[r²SCAN+rVV10] bromine atom adsorbed on the clean (100) facet of TiN, adsorbate surface density 0.86 × 10¹⁸ m⁻²: Bader charge on the adsorbate (net, positive for electron loss) = -0.70 e, adsorption-induced work function change = 1.05 eV, absolute net spin population of the adsorbate from Hirshfeld analysis = 0.00 μ_B
[rev-vdW-DF2] CH3C(O)2CC(CH2)O on Mo(111): Bader charge on the adsorbate (net) = -2.63 e, work function change upon adsorption at one adsorbate per 1.2 nm² = 0.00 eV, largest harmonic frequency of the adsorbed species = 3054 1/cm
[r²SCAN+rVV10] MeNHNH2 adsorbed on hydroxylated α-Al2O3(0001), with 15.3 bridging OH per nm², coverage 0.73 per nm², intact: Bader charge on the adsorbate (net, positive for electron loss) = 0.04 e, vacuum energy level shift on adsorption = -0.39 eV
[rev-vdW-DF2] CH2 adsorbed on Ir(111) (remark: some starts fell apart, so it may be short-lived): Bader charge on the adsorbate (net) = -0.20 e, work function change upon adsorption at one adsorbate per 1.03 nm² = -0.24 eV, largest harmonic frequency of the adsorbed species = 2975 1/cm
[rev-vdW-DF2] cyclo[CH(SiH2)CHCHCHCH] adsorbed on Si-terminated NiSi2(111): Bader charge on the adsorbate (net) = -0.89 e, work function change upon adsorption at one adsorbate per 1.15 nm² = -0.41 eV, largest harmonic frequency of the adsorbed species = 3101 1/cm
[r²SCAN+rVV10] CH3F adsorbed on a free monolayer of MoS2, coverage 0.72 per nm², intact: Bader charge on the adsorbate (net, positive for electron loss) = -0.01 e, vacuum energy level shift on adsorption = -0.20 eV
[rev-vdW-DF2] ZrCl adsorbed on Si-terminated ZrSi2(021) (axes c < a < b): Bader charge on the adsorbate (net) = 0.79 e, work function change upon adsorption at one adsorbate per 0.92 nm² = 0.38 eV, largest harmonic frequency of the adsorbed species = 375 1/cm
[rev-vdW-DF2] SiH2Cl on Si-terminated TiSi(210) (b < c < a setting): Bader charge on the adsorbate (net) = -0.65 e, work function change upon adsorption at one adsorbate per 0.97 nm² = 0.19 eV, largest harmonic frequency of the adsorbed species = 2095 1/cm
[r²SCAN+rVV10] aniline adsorbed on Si0.5Ge0.5(100), with OH on each dimer's Si and H on its Ge, on alternate sides of the row, coverage 0.82 per nm², intact (remark: one random arrangement of the alloy): Bader charge on the adsorbate (net, positive for electron loss) = 0.06 e, vacuum energy level shift on adsorption = -0.18 eV
[rev-vdW-DF2] SiIN(C(CH3)(NCH3))(CH3) adsorbed on Ni/Si-terminated NiSi(111): Bader charge on the adsorbate (net) = -0.37 e, work function change upon adsorption at one adsorbate per 1.16 nm² = -1.14 eV, largest harmonic frequency of the adsorbed species = 3098 1/cm
[rev-vdW-DF2] Co(PF2) on Al/Co-terminated CoAl(110): Bader charge on the adsorbate (net) = -0.92 e, work function change upon adsorption at one adsorbate per 0.91 nm² = 0.01 eV, largest harmonic frequency of the adsorbed species = 751 1/cm
[r²SCAN+rVV10] ZrCl4 on clean amorphous InGaZnO4, molecular adsorption, coverage 0.86 nm⁻² (remark: one small patch, and a learned potential made the glass): Bader charge on the adsorbate (net, positive for electron loss) = 0.01 e, vacuum energy level shift on adsorption = 0.37 eV
[rev-vdW-DF2] CH3NC(CH3)O on Rh(111): Bader charge on the adsorbate (net) = -0.37 e, work function change upon adsorption at one adsorbate per 1.01 nm² = -1.00 eV, largest harmonic frequency of the adsorbed species = 3066 1/cm
[r²SCAN+rVV10] SiMe3Cl adsorbed on α-cristobalite SiO2(101) with 4.9 Si-CH3 per nm², molecular adsorption, coverage 0.61 nm⁻²: Bader charge on the adsorbate (net, positive for electron loss) = 0.01 e, vacuum energy level shift on adsorption = 0.00 eV
[rev-vdW-DF2] CH2C adsorbed on Sc/Si-terminated ScSi(010) (axes c < a < b): Bader charge on the adsorbate (net) = -2.03 e, work function change upon adsorption at one adsorbate per 1.16 nm² = 0.20 eV, largest harmonic frequency of the adsorbed species = 2897 1/cm
[rev-vdW-DF2] AlCl2 on Al/Rh-terminated RhAl(110): Bader charge on the adsorbate (net) = 0.35 e, work function change upon adsorption at one adsorbate per 1.01 nm² = 0.54 eV, largest harmonic frequency of the adsorbed species = 518 1/cm
[rev-vdW-DF2] surface-bound COOH on IrSi (011) in the b < a < c axis setting, Si-terminated: Bader charge on the adsorbate (net) = -0.56 e, work function change upon adsorption at one adsorbate per 1.57 nm² = 0.02 eV, largest harmonic frequency of the adsorbed species = 3526 1/cm
[rev-vdW-DF2] N2H4 adsorbed on Ru(0001) precovered with 0.6 cymene per nm², 1.59 nm² cell, cymene: p-cymene: Bader charge on the adsorbate (net) = 0.14 e, work function change upon adsorption, ΔΦ = -0.63 eV, largest harmonic frequency of the adsorbed species = 3349 1/cm
[rev-vdW-DF2] CCHCHCHC on Cu(111): Bader charge on the adsorbate (net) = -0.89 e, work function change upon adsorption at one adsorbate per 0.9 nm² = -0.57 eV, largest harmonic frequency of the adsorbed species = 3088 1/cm
[r²SCAN+rVV10] SiMe3(NMe2) adsorbed on bare Al(111), coverage 0.91 per nm², intact (remark: some Bader basins are ill defined): Bader charge on the adsorbate (net, positive for electron loss) = -0.15 e
[rev-vdW-DF2] Ta(CH3O)3N on N-terminated ε-TaN(10-11): Bader charge on the adsorbate (net) = -0.79 e, work function change upon adsorption at one adsorbate per 1.12 nm² = -0.89 eV, largest harmonic frequency of the adsorbed species = 3008 1/cm
[rev-vdW-DF2] Al(CH3) on Al/Ir-terminated IrAl(110): Bader charge on the adsorbate (net) = 1.24 e, work function change upon adsorption at one adsorbate per 1.02 nm² = -0.35 eV, largest harmonic frequency of the adsorbed species = 3021 1/cm
[rev-vdW-DF2] surface-bound cyclo[CCCHCHCHCH] on Si-terminated TiSi2(111) in the C54 structure: Bader charge on the adsorbate (net) = -1.44 e, work function change upon adsorption at one adsorbate per 1.36 nm² = -0.43 eV, largest harmonic frequency of the adsorbed species = 3096 1/cm
[rev-vdW-DF2] surface-bound Ta(CH3C(CH2)(CH3)N) on Al3Ta (110), Al-terminated: Bader charge on the adsorbate (net) = -1.43 e, work function change upon adsorption at one adsorbate per 1.4 nm² = 0.03 eV, largest harmonic frequency of the adsorbed species = 3010 1/cm